DFT results

## Mg2BiAsP2 in P1
TPSS results
remark: doubtful: the cell and its end members may not have kept one structure
energy of mixing ΔE_mix (reference states: Mg2AsP3 and Mg2Bi3As, both in space group C2): 20.95 meV atom⁻¹